{"compound": "Ru(0001)-(2×2) with 0.25 ML of O in hcp sites", "system": "C atom (in CH3; bonded to 3 H, and to 3 Ru of the surface) of reacted AlMe3 (split into C2H6Al (on O and Ru) and CH3 (on Ru)), coverage 0.99 per nm²", "method": "r2SCAN ΔSCF on r2SCAN+rVV10 geometries", "remark": "not checked against measurements; other products may be lower", "C 1s core-level shift with respect to C bound to 3 H and Al in gaseous TMA, after addition of the adsorbate-free surface work function [eV]": -0.40, "initial-state part of the C 1s shift (relative to C bonded to 3 H and Al in gaseous AlMe3, after adding the adsorbate-free surface's work function) [eV]": 2.93, "final-state (screening) part of the C 1s shift (relative to C bonded to 3 H and Al in gaseous AlMe3, after adding the adsorbate-free surface's work function) [eV]": -3.33}
{"compound": "phosphosilicate glass with one P to eight Si (modelled as Si32P4O74)", "system": "reaction P=O + NH3 → P(NH2)-OH of one molecule with one P=O bond, at one 1.46 Å bond picked as typical, with the attacked P bonded to O at 1.46, O at 1.55, O at 1.57 and O at 1.58 Å, and the double bond's O to 1 P", "method": "r2SCAN+rVV10", "remark": "the glass is a bond-switching model", "ZPE correction to the barrier measured from the separated reactants (free gas and empty glass) [eV]": 0.01, "zero-point energy correction to the reaction energy (relative to the free gas and the empty glass) [eV]": 0.14}
{"compound": "amorphous In-Zn mixed oxide with a molar In-to-Zn ratio of 1:3", "system": "O atom (bonded to 2 In and 2 Zn; 3.73 Å from the defect) at interstitial H (charge +1; as a hydroxyl; nearest metals Zn at 2.4 Å, Zn at 2.4 Å, Zn at 2.4 Å, In at 2.5 Å and In at 2.7 Å)", "method": "HSE06 on r2SCAN geometries", "remark": "such values missed their lab check; a learned potential made the glass", "¹⁷O quadrupole coupling constant (C_Q) [MHz]": 1.22}
{"compound": "hydroxylated monoclinic ZrO2 (-111) surface with a bridging OH density of 4.5 nm⁻²", "system": "reaction Ru(tmm)(CO)3 → Ru(tmm)(CO)2* + CO (Ru(tmm)(CO)3 = tricarbonyl(trimethylenemethane)ruthenium) at a full inhibitor layer of (dimethylamino)trimethylsilane (bound by SiMe3(NMe2) + H* → SiC3H9* + C2H7N; 3.0 per nm²), 1.33 nm² cell", "method": "rev-vdW-DF2//r2SCAN+rVV10", "remark": "not checked against measurements; from a constrained structure, not a true saddle", "apparent barrier (transition state vs. separated reactants) [eV]": 3.84, "activation barrier relative to the adsorbed state [eV]": 4.23, "inhibitor-induced shift in transition-state energy (inhibited minus uninhibited surface, each at its best site) [eV]": 2.92}
{"compound": "gas-phase reaction YCp3(NCMe) → YCp3 + MeCN", "system": "NCMe: acetonitrile", "method": "a collision-limit estimate on ωB97M-V//PBE0-D3(BJ)", "remark": "not checked against measurements", "log10 of the upper-bound first-order rate constant (s⁻¹) in the high-pressure limit at 200 °C": 10.3, "log10 of the upper-bound first-order rate constant (s⁻¹) in the high-pressure limit at 300 °C": 11.5, "log10 of the upper-bound first-order rate constant (s⁻¹) in the high-pressure limit at 400 °C": 12.4}
{"compound": "rearranged OH-bearing amorphous InGaZnO4 surface at an adsorbed HCl coverage of 6.9 nm⁻²", "system": "removal of one surface atom as ZnCl2(g), 1.16 nm² cell", "method": "rev-vdW-DF2//r2SCAN+rVV10", "remark": "not checked against measurements; a rebuilt layer, which a real surface needn't reach; an upper bound; one patch of a glass that a learned potential made", "removal energy at the easiest site found, with any ligands taken from the surface [eV]": 1.38}
{"compound": "amorphous indium gallium zinc oxide with an atomic ratio of In:Ga:Zn = 2:1:3", "system": "O atom (neighbours Zn at 1.92 Å (which has 4 O), Ga at 2.02 Å (5 O), In at 2.26 Å (5 O), In at 2.37 Å (5 O); 2.54 Å from the defect) at an O vacancy (charge +1; the missing O was bonded to 2 In and 2 Zn; nearest metals In at 1.8 Å, Zn at 1.8 Å, Zn at 2.4 Å, In at 2.4 Å and Zn at 3.7 Å)", "method": "HSE06 on r2SCAN geometries", "remark": "not checked against measurements; a learned potential made the glass; it may ionize in a larger cell; this form is never the stable one in HSE06", "isotropic component of the ¹⁷O hyperfine tensor [MHz]": -41.7, "¹⁷O hyperfine principal value (smallest in magnitude) [MHz]": -29.3, "oxygen-17 principal hyperfine parameter A of intermediate magnitude [MHz]": -29.4, "¹⁷O hyperfine coupling Azz (largest-magnitude principal value) [MHz]": -66.2}
{"compound": "ZnO", "system": "Zn-site Hf, charge +2, no free-carrier scattering, 1e20 defects/cm³, averaged over directions", "method": "r2SCAN + T-matrix and Boltzmann transport", "remark": "this method missed its lab check on dopants that give free carriers; the defect's scattering is probably a little low; the change in the bonds probably reaches beyond the atoms calculated", "lattice thermal conductivity (LTC) at T = 200 K [W/(m·K)]": 33.6, "lattice thermal conductivity (LTC) at T = 400 K [W/(m·K)]": 19.7, "lattice thermal conductivity (LTC) at T = 600 K [W/(m·K)]": 13.7}
{"compound": "*CH3CH(CH3)O → *CH3C(CH3)O + *H over W(110)", "method": "r2SCAN+rVV10//rev-vdW-DF2", "remark": "not checked against measurements", "surface reaction energy ΔE, each adsorbate in its own cell [eV]": -0.24}
{"compound": "the reaction Mo((CH3)3CN)(N(CH3)2)2* → Mo(N(CH3)2)2* + (CH3)3CN* on Mo(110)", "method": "optB88-vdW//rev-vdW-DF2", "remark": "this method puts whole depositions too far uphill", "surface reaction energy ΔE, each adsorbate in its own cell [eV]": -1.08}
{"compound": "Al(N(CH3)2)2F* → Al(N(CH3)2)2* + F* on the Al-terminated Al3Ta(110) surface", "method": "rev-vdW-DF2", "remark": "this method puts whole depositions too far uphill", "surface reaction energy ΔE, each adsorbate in its own cell [eV]": 0.77}
{"compound": "amorphous SiO2", "system": "one CH4 molecule, at one cell's bottleneck, in a ring of 8 Si and 8 O atoms, centred 2.02 Å from the nearest atom of the undisturbed glass, closest contact H to O 2.14 Å, at the transition state", "method": "r2SCAN+rVV10", "remark": "a learned potential made the glass", "net Bader charge on the molecule [e]": 0.01, "maximum intramolecular bond length d_max [Å]": 1.086, "maximum atomic displacement of the glass [Å]": 0.75, "glass strain energy [eV]": 0.82}
{"compound": "N dangling bond (backed by three Ga) with added H near the interface of SiO2 on the polar faces of Al0.25Ga0.75N", "system": "1.1 Å into the Al0.25Ga0.75N from interface 2, the N face, (000-1), of Al0.25Ga0.75N against SiO2", "method": "r²SCAN", "remark": "one site in one model; this method missed its lab check", "N-H bond distance, charge state 0 [Å]": 1.027, "harmonic ν(N-H) at charge state 0 [1/cm]": 3336, "fundamental N-H stretch frequency (anharmonic), charge state 0 [1/cm]": 3171, "harmonic N-D stretch wavenumber at charge state 0 [1/cm]": 2437, "anharmonic N-D LVM wavenumber, q = 0 [1/cm]": 2349}
{"compound": "Ta2N", "space_group": "#164", "system": "O randomly substituted for N, 6.1 per 100 lattice sites, or 18% of the N sites, atoms at rest, averaged over directions", "method": "LDA + Kubo-Greenwood on PBEsol geometries", "remark": "not checked against measurements; the extrapolation to zero broadening is over 20% unsure; a cell changed shape, which a film might not allow", "ρ0 [micro-ohm cm]": 13.5, "concentration-normalised residual resistivity of the defects [μΩ cm per % of sites]": 2.2}
{"compound": "RhF/Rh(111)", "method": "r2SCAN+rVV10//rev-vdW-DF2", "remark": "the same calculation in rev-vdW-DF2 missed its lab check; the slab's lower magnetic state isn't used", "formation energy E_f with respect to solid rhodium and gaseous HF and H2 [eV]": 1.02}
{"compound": "amorphous In-Ga-Zn oxide (In:Ga:Zn = 2:1:2)", "system": "Zn atom (bonded to 3 O; to 4 O without the defect; 1.64 Å from the defect) at an O vacancy (charge 0; the missing O was bonded to 1 In, 1 Ga and 1 Zn; nearest metals Ga at 1.6 Å, Zn at 1.6 Å, In at 2.0 Å, In at 3.5 Å and Ga at 3.6 Å)", "method": "r²SCAN", "remark": "such values missed their lab check; a learned potential made the glass", "⁶⁷Zn NMR quadrupolar coupling parameter C_Q [MHz]": -15.9, "quadrupolar asymmetry": 0.28}
{"compound": "single NO molecule on free-standing 1L h-BN with a triangular N-centred four-atom vacancy whose 6 edge atoms are replaced by O", "system": "in its physisorption well on the way out", "method": "r2SCAN+rVV10", "N-O bond length in the molecule [Å]": 1.158, "displacement of the most displaced sheet atom [Å]": 0.04, "net spin moment [μ_B]": 1}
{"compound": "(2×1) phase of H-capped Si(001)", "system": "reaction SiH3CH3(g) + H* → SiH2CH3* + H2(g) (exchange with a surface group; the two bonds swap partners) at a surface Ge atom next to Si, 2.36 nm² cell", "method": "HSE06-D3(BJ)//r2SCAN+rVV10", "remark": "not checked against measurements", "E_ads before reaction (negative = bound) [eV]": -0.35, "net energy change from isolated reactants to isolated products [eV]": -0.44}
{"compound": "LaF3(0001)", "system": "ligand transfer F* + HCl → Cl* + HF, which hands Cl to a top La atom (originally bonded to 9 F), 1.33 nm² cell", "method": "HSE06-D3(BJ)//r2SCAN+rVV10", "remark": "not checked against measurements", "reactant adsorption energy before reaction (negative means binding) [eV]": -0.55, "energy of reaction between the separated reactants and the separated products [eV]": -0.30, "final-state energy before desorption, relative to the separated reactants [eV]": -0.77, "E_des of the gaseous product [eV]": 0.46}
{"compound": "Si(100)-(2×1), with one H on each dimer atom", "system": "reaction Si-H* + AlMe3 → Si-AlMe2* + CH4 (ligand exchange on a hydrogen-ended surface), 1.18 nm² cell", "method": "RPBE//r2SCAN+rVV10", "remark": "not checked against measurements", "reactant adsorption energy (negative if bound) [eV]": 0.22, "E(separated products) − E(separated reactants) [eV]": -0.44, "product-complex energy relative to the separated reactants (products adsorbed, not yet desorbed) [eV]": -0.22, "product desorption energy [eV]": -0.22}
{"compound": "IrAl", "space_group": "#221", "system": "isolated [110] wire in vacuum, 0.98 nm in diameter,, 24 atoms per repeat, as Al12Ir12", "method": "r²SCAN", "broken-bond fraction of the ideal bulk-truncated structure (bulk bonds ≤ 3.11 Å) [%]": 27, "undercoordinated atom fraction (as cut, before relaxation) [%]": 75}
{"compound": "NiSi(010) surface step CH3OH(ad) → CH2OH(ad) + H(ad) (Ni/Si-terminated, cell edges b < a < c)", "method": "r2SCAN+rVV10//rev-vdW-DF2", "remark": "not checked against measurements", "surface reaction energy ΔE, each adsorbate in its own cell [eV]": -0.63}
{"compound": "amorphous Ga-Zn mixed oxide with a molar Ga-to-Zn ratio of 2:1", "system": "O atom (bonded to 2 Ga and 2 Zn; 2.65 Å from the defect) at interstitial H (charge -1; as H on metal; nearest metals Zn at 1.7 Å, Zn at 1.8 Å, Zn at 1.9 Å, Ga at 3.1 Å and Ga at 3.5 Å)", "method": "LAK on r2SCAN geometries", "remark": "such values missed their lab check; a learned potential made the glass; usually not the lowest form at this charge; includes a lasting rearrangement of the glass", "¹⁷O quadrupole coupling constant (C_Q) [MHz]": -3.48}
{"compound": "H3O⁺-assisted cleavage of the Si–N bond of Si(NH2)2F-NH2 (a Si3N4 model cluster) by HF in water", "system": "3 further explicit waters, etchant at 1 mol/L, its parts already together, associative path", "method": "LC-ωPBE-D3(BJ)/SMD//B3LYP-D4", "remark": "this method missed its lab check", "ΔG of adduct intermediate IM4 with respect to the separate reactants at 25 °C [kJ mol⁻¹]": -113.7, "G(TS3, 3 H transfers) − ΣG(isolated reactants) at 25 °C [kJ mol⁻¹]": -105.3, "G_rel of the 5th intermediate (adduct, T = 25 °C, referenced to separated reactants) [kJ mol⁻¹]": -181.3, "Gibbs free energy change at 25 °C on going from the separated reactants to transition state 4 (breaking of the Si-N bond) [kJ mol⁻¹]": -120.8, "ΔG(separated reactants → product complex) at 25 °C [kJ mol⁻¹]": -194.3}